At the r²SCAN-D4/SMD//B3LYP-D4 level, the aqueous cleavage of the Si-O bond of Si(OH)3-OAs(OH)2 (a cluster model of arsenic-doped oxide) by water (associative mechanism, in pure water, 3 extra water molecules treated explicitly) (remark: this method missed its lab check) shows a ΔG(separated reactants → reactant complex) at 25 °C of -0.8 kJ/mol, a free energy of the Si–O bond-forming transition state TS1 relative to the isolated reactants at 25 °C of 49.9 kJ/mol, a Gibbs free energy of the first intermediate (adduct) relative to the separated reactants at 25 °C of 44.0 kJ/mol, a relative free energy at 25 °C of the adduct formed as the second intermediate, with the sum of the isolated reactants set to zero of 62.0 kJ/mol, a TS3 free energy vs. free reactants (H transfer with Si-O bond rupture, 25 °C) of 67.4 kJ/mol and a Gibbs energy ΔG of the post-reactive complex relative to the reactants at infinite separation (25 °C) of 2.8 kJ/mol.
At the rev-vdW-DF2 level, an adlayer of CHC on Si-terminated IrSi(011) (axes b < a < c) (1.57 nm² cell) (remark: not checked against measurements; the surface itself rearranges) shows an adlayer formation energy per adsorbate at 5.1/nm², with gaseous CH₄ and H₂ as reference states of 3.53 eV, an adlayer formation energy per adsorbate at 7.6/nm², with gaseous CH₄ and H₂ as reference states of 3.64 eV and an adlayer formation energy per adsorbate at 12.1/nm², with gaseous CH₄ and H₂ as reference states of 4.00 eV.
According to transition-state theory on r²SCAN+rVV10, the reaction Hacac → C5H7O2* + H* (by C-H scission, with the H going to the surface's N; Hacac = acetylacetone (enol)) on bare TiN(100) surface (1.16 nm² surface unit cell, gas-phase pressure of 10 Pa) (remark: this method missed its lab check on sticking probabilities; with estimated vibrations) has a log10 of the frequency factor for reaction of the adsorbed molecule in s⁻¹ at 250 °C of 14.4 and a base-10 logarithm of the unimolecular rate constant from the adsorbed state in s⁻¹ at 250 °C of 0.9.
At the r²SCAN+rVV10 level, a vacuum-separated Hf₀.₅Zr₀.₅O₂ (111) slab containing 5 cation layers and constructed from the monoclinic structure (space group P21/c) (Hf planes alternating with Zr planes, each surface with 4 excess O bound as peroxo species per 49 Å² cell) (remark: not checked against measurements) shows a tensile (+) or compressive (−) surface stress along the cell's 7.29 Å axis of 0.60 N/m, a surface stress component perpendicular to the 7.29 Å axis (positive in tension) of -0.34 N/m and a magnitude of the surface stress fxy (x along the 7.29 Å cell edge) of 1.56 N/m.
According to LC-ωPBE-D3(BJ)/SMD//B3LYP-D4 with no outer waters, the complexation equilibrium [Co(H₂O)₆]²⁺ + C₃H₃N₂⁻ ⇌ [Co(C₃H₄N₂)(OH)(H₂O)₄]⁺ + H₂O in water (ligand, in any protonation state: imidazole) (remark: the same calculation in ωB97M-V/SMD missed its lab check; the method's mean absolute error on like measurements is 8.8 log units) has a log₁₀ K_bind (25 °C) of 13.1.
According to hybrid DFT (HSE06), interstitial H in amorphous In-Ga-Zn oxide (In:Ga:Zn = 1:1:2) (Fermi level at the conduction band minimum, against ½H2) (remark: a learned potential made the glass; not checked against measurements; some of its traps are shallow in r2SCAN, and may ionise in a larger cell) has a site-to-site variation (standard deviation) of ΔHf for the defect with charge -1 of 0.39 eV.
At the r²SCAN+rVV10//rev-vdW-DF2 level, the sublimation Zn2(C7H12NS2)4(s) → Zn2(C7H12NS2)4(g) (C7H12NS2 has SMILES S=C([S-])N1CCCCCC1) (molecular crystal, SG P21/c, 2 f.u./primitive cell) (remark: the same calculation in rev-vdW-DF2 missed its lab check on differences between like compounds) shows a static sublimation energy without vibrational contributions of 298.6 kJ/mol and an enthalpy of sublimation at 298 K, estimated as the static sublimation energy minus 2RT of 293.7 kJ/mol.
At the optB88-vdW//r²SCAN+rVV10 level, the reaction O-[C8H11O2Si]* + MoCl5 → O-MoCl4* + [C8H11O2Si]Cl at a full inhibitor layer of trimethoxy(phenyl)silane (bound by SiPh(OMe)3 + H* → SiC8H11O2* + CH4O; 2.1 per nm²) on non-crystalline SiO₂ with 4.1 surface OH groups per square nanometer (supercell area of 1.45 nm²) (remark: not checked against measurements; one patch of a glass that a learned potential made; the slab has a lower form) shows a reaction energy from the separated reactants to the adsorbed products of -0.51 eV and a reaction energy including product desorption, relative to the separated reactants of 0.54 eV.
According to HSE06-D3(BJ)//r²SCAN+rVV10, the reaction Al* + 3 F* + 3 SiH4(g) → Al vacancy + AlH3(g) + 3 SiH3F(g) at a top Al atom (originally bonded to 3 O and 3 F) on fluorinated α-Al2O3(0001), with 15.3 F per nm² (1.37 nm² cell) (remark: r2SCAN+rVV10 missed its lab check on which materials etch) has an overall reaction energy per removed atom of 6.42 eV.
At the HSE06 ΔSCF on HSE06+D3(BJ) geometries level, the mean line of the regular Al atoms inside the amorphous Al2O3 in a stack of amorphous Al₂O₃ film on a monolayer of WSe₂ (remark: one small model of the interface) shows a core-level Al 2p binding energy (from the valence band maximum of monolayer WSe2, calibrated to one measured line) of 74.29 eV.
At the DLPNO-CCSD(T)/CBS//B3LYP-D4 plus ωB97M-V/SMD solvation with no outer waters and a literature proton hydration energy level, the reaction [Zn(NH₃)(H₂O)₅]²⁺ ⇌ [Zn(NH₃)(OH)(H₂O)₃]⁺ + H₂O + H⁺ in aqueous solution (remark: the same calculation in ωB97M-V/SMD missed its lab check; the method's mean absolute error on like measurements is 4.4 log units) shows an ionisation constant pKa at 25 °C of 6.7.
At the PBEsol at r²SCAN's lattice level, interstitial C next to interstitial N in 4H-SiC [P63mc] (4H polytype, charge -1, C1 symmetry, local vibrational mode: the 3rd highest of 7) shows a vibrational frequency in the harmonic approximation of 1068 cm-1.
At the ωB97M-V/C-PCM//B3LYP-D4 level, HO₂⁻-induced Ge–O scission in Ge(OH)₃-OGe(OH)₃ (a cluster mimicking GeO₂) in aqueous medium via a pathway that preserves the reagent's O–O bond (associative attack at 1 molar etchant, with 3 more water molecules included explicitly) (remark: this method missed its lab check) shows a Gibbs free energy barrier at 25 °C (largest rise from the reactants or any preceding minimum) of 48.3 kJ/mol and a log10(k_Eyring/s⁻¹) per bond at 25 °C with 1 mol/L etchant of 4.3.
At the hybrid DFT (HSE06) level, an O atom (bonded to 1 H at 0.98 Å and 2 Al at 1.78 to 1.87 Å; bonded to the added H; 2.4 Å into the amorphous Al2O3 from the interface) at an O vacancy with added 2 H (charge +4; 1.1 Å into the amorphous Al2O3 from the interface) in a stack of amorphous Al₂O₃/amorphous InGa₃Zn₂O₈ heterostructure (remark: one small model of the interface; includes a wider rearrangement of the stack; atoms move off their sites; the passivant doesn't stay bonded at the defect) shows a q_IAO(O) in the ground state of -0.76 e.
At the r²SCAN+rVV10 level, the etch step (*N)2(*NH)Si(SH) + H2O(g) → (*N)2(*NH)Si(OH) + H2S(g) (H2O replacing SH) on NH₂/NH-terminated β-Si₃N₄(0001) (6.0 NH₂/nm², 6.0 NH/nm²) (in-plane cell area of 1.50 nm²) (remark: not checked against measurements) shows a pre-reaction adsorption energy (negative = favorable) of -0.42 eV, an energy of reaction for infinitely separated reactants and products of -0.67 eV, an energy of the adsorbed products relative to the separated reactants of -1.03 eV and an E_des of the gaseous product of 0.36 eV.
According to PBEsol (partly with r²SCAN force constants) + T-matrix and Boltzmann transport, Ge replacing P (Ge_P) in zinc blende BP [No. 216] (charge state -1, free-carrier scattering neglected, defect concentration 1 × 10²⁰ cm⁻³, T = 300 K, RTA) (remark: the same calculation in r2SCAN missed its lab check on dopants that give free carriers) has a phonon frequency at 50% thermal conductivity accumulation of 3.3 THz and a phonon MFP at 50% thermal conductivity accumulation of 770 nm.